r2SCAN, harmonic predicts that ScAu2Zn (Fm-3m) (at: X) has a lowest Γ-point optical phonon frequency (r2SCAN, negative if imaginary) of 70 1/cm, a highest optical phonon frequency at the Gamma point calculated with r2SCAN without LO/TO splitting of 215 1/cm, a lowest wavenumber of the cell-doubling phonons calculated with r2SCAN (negative if imaginary) of 15 1/cm, a frequency of the leading phonon instability in r²SCAN (negative, 0 if no mode is unstable) of 0 1/cm, a highest phonon frequency calculated with r2SCAN of 223 1/cm and a centre of gravity of the r²SCAN vibrational density of states of 111 1/cm.
r2SCAN, harmonic gives cubic MoBe3 (Pm-3m, no. 221) a lowest Γ-point optical phonon frequency (r2SCAN, negative if imaginary) of 398 1/cm, a highest optical phonon frequency at the Gamma point calculated with r2SCAN without LO/TO splitting of 568 1/cm, a lowest wavenumber of the cell-doubling phonons calculated with r2SCAN (negative if imaginary) of 200 1/cm, a frequency of the leading phonon instability in r²SCAN (negative, 0 if no mode is unstable) of 0 1/cm, a highest phonon frequency calculated with r2SCAN of 638 1/cm and a centre of gravity of the r²SCAN vibrational density of states of 431 1/cm.
r2SCAN+rVV10, harmonic predicts that monoclinic GeS2 (C2/c, no. 15) has a lowest Γ-point optical phonon frequency (r2SCAN, negative if imaginary) of 26 1/cm, a highest optical phonon frequency at the Gamma point calculated with r2SCAN without LO/TO splitting of 481 1/cm, a lowest wavenumber of the cell-doubling phonons calculated with r2SCAN (negative if imaginary) of -22 1/cm, a frequency of the leading phonon instability in r²SCAN (negative, 0 if no mode is unstable) of -22 1/cm and a highest phonon frequency calculated with r2SCAN of 481 1/cm.
r2SCAN, harmonic predicts that trigonal Fe2Rh3Si (P-3m1, no. 164) has a lowest Γ-point optical phonon frequency (r2SCAN, negative if imaginary) of 88 1/cm, a highest optical phonon frequency at the Gamma point calculated with r2SCAN without LO/TO splitting of 278 1/cm, a lowest wavenumber of the cell-doubling phonons calculated with r2SCAN (negative if imaginary) of 65 1/cm, a frequency of the leading phonon instability in r²SCAN (negative, 0 if no mode is unstable) of 0 1/cm, a highest phonon frequency calculated with r2SCAN of 319 1/cm and a centre of gravity of the r²SCAN vibrational density of states of 194 1/cm.
r2SCAN, harmonic gives orthorhombic KAuO2 (Pmmm, no. 47) a lowest Γ-point optical phonon frequency (r2SCAN, negative if imaginary) of 89 1/cm, a highest optical phonon frequency at the Gamma point calculated with r2SCAN without LO/TO splitting of 582 1/cm, a lowest wavenumber of the cell-doubling phonons calculated with r2SCAN (negative if imaginary) of 28 1/cm, a frequency of the leading phonon instability in r²SCAN (negative, 0 if no mode is unstable) of 0 1/cm, a highest phonon frequency calculated with r2SCAN of 676 1/cm and a centre of gravity of the r²SCAN vibrational density of states of 287 1/cm.
r2SCAN+rVV10, harmonic predicts that monoclinic P12O25 (P21/m, no. 11) has a lowest Γ-point optical phonon frequency (r2SCAN, negative if imaginary) of 29 1/cm, a highest optical phonon frequency at the Gamma point calculated with r2SCAN without LO/TO splitting of 1393 1/cm, a lowest wavenumber of the cell-doubling phonons calculated with r2SCAN (negative if imaginary) of 13 1/cm, a frequency of the leading phonon instability in r²SCAN (negative, 0 if no mode is unstable) of 0 1/cm, a highest phonon frequency calculated with r2SCAN of 1394 1/cm and a centre of gravity of the r²SCAN vibrational density of states of 538 1/cm.
r2SCAN, harmonic predicts that hexagonal LaPtAl (P-6m2, no. 187) has a lowest Γ-point optical phonon frequency (r2SCAN, negative if imaginary) of 82 1/cm, a highest optical phonon frequency at the Gamma point calculated with r2SCAN without LO/TO splitting of 294 1/cm, a lowest wavenumber of the cell-doubling phonons calculated with r2SCAN (negative if imaginary) of -21 1/cm, a frequency of the leading phonon instability in r²SCAN (negative, 0 if no mode is unstable) of -21 1/cm and a highest phonon frequency calculated with r2SCAN of 299 1/cm.
r2SCAN, harmonic gives orthorhombic Pb2Ta2O7 (Cmc21, no. 36) a lowest Γ-point optical phonon frequency (r2SCAN, negative if imaginary) of 37 1/cm, a highest optical phonon frequency at the Gamma point calculated with r2SCAN without LO/TO splitting of 857 1/cm, a lowest wavenumber of the cell-doubling phonons calculated with r2SCAN (negative if imaginary) of 19 1/cm, a frequency of the leading phonon instability in r²SCAN (negative, 0 if no mode is unstable) of 0 1/cm, a highest phonon frequency calculated with r2SCAN of 893 1/cm and a centre of gravity of the r²SCAN vibrational density of states of 303 1/cm.
r2SCAN, harmonic predicts that hexagonal ZrOsSi (P-62m, no. 189) has a lowest Γ-point optical phonon frequency (r2SCAN, negative if imaginary) of 98 1/cm, a highest optical phonon frequency at the Gamma point calculated with r2SCAN without LO/TO splitting of 403 1/cm, a lowest wavenumber of the cell-doubling phonons calculated with r2SCAN (negative if imaginary) of -70 1/cm, a frequency of the leading phonon instability in r²SCAN (negative, 0 if no mode is unstable) of -70 1/cm and a highest phonon frequency calculated with r2SCAN of 421 1/cm.
r2SCAN, harmonic predicts that hexagonal Pd2Ge (P-62m) has a lowest Γ-point optical phonon frequency (r2SCAN, negative if imaginary) of 54 1/cm, a highest optical phonon frequency at the Gamma point calculated with r2SCAN without LO/TO splitting of 236 1/cm, a lowest wavenumber of the cell-doubling phonons calculated with r2SCAN (negative if imaginary) of 33 1/cm, a frequency of the leading phonon instability in r²SCAN (negative, 0 if no mode is unstable) of 0 1/cm, a highest phonon frequency calculated with r2SCAN of 267 1/cm and a centre of gravity of the r²SCAN vibrational density of states of 139 1/cm.
r2SCAN, harmonic gives Ca2RuH6 (Fm-3m) a lowest Γ-point optical phonon frequency (r2SCAN, negative if imaginary) of 185 1/cm, a highest optical phonon frequency at the Gamma point calculated with r2SCAN without LO/TO splitting of 1858 1/cm, a lowest wavenumber of the cell-doubling phonons calculated with r2SCAN (negative if imaginary) of 109 1/cm, a frequency of the leading phonon instability in r²SCAN (negative, 0 if no mode is unstable) of 0 1/cm, a highest phonon frequency calculated with r2SCAN of 1859 1/cm and a centre of gravity of the r²SCAN vibrational density of states of 778 1/cm.
r2SCAN, harmonic predicts that orthorhombic Ga2O3 (Immm, no. 71) has a lowest Γ-point optical phonon frequency (r2SCAN, negative if imaginary) of 173 1/cm, a highest optical phonon frequency at the Gamma point calculated with r2SCAN without LO/TO splitting of 729 1/cm, a lowest wavenumber of the cell-doubling phonons calculated with r2SCAN (negative if imaginary) of 82 1/cm, a frequency of the leading phonon instability in r²SCAN (negative, 0 if no mode is unstable) of 0 1/cm, a highest phonon frequency calculated with r2SCAN of 730 1/cm and a centre of gravity of the r²SCAN vibrational density of states of 376 1/cm. When Ga2O3 (β, C2/m) is measured, the highest zone-centre phonon is 763 cm⁻¹ (298 K, Ag(10), highest Raman-active mode).